First-principles data

We ran r2SCAN+rVV10 on single-layer α-In2Se3-structured In2SeTe2 with atomic planes Se/In/Te/In/Te from the bottom up (coherent reversal at constant lattice from tetrahedral-bottom, octahedral-top, s = all-atom path length, polar form with tetrahedral site at bottom) (remark: not checked against measurements; rough, as the gap is nearly or fully closed) and found that its ΔE at s = 0.4 Å is 4.3 meV per 5-atom cell, its ΔE at s = 0.81 Å is 12.5 meV per 5-atom cell, its ΔE at s = 1.22 Å is 18.9 meV per 5-atom cell, its ΔE at s = 1.62 Å is 17.6 meV per 5-atom cell, its ΔE at s = 2.03 Å is 8.5 meV per 5-atom cell and its ΔE at s = 2.44 Å is -0.50 meV per 5-atom cell.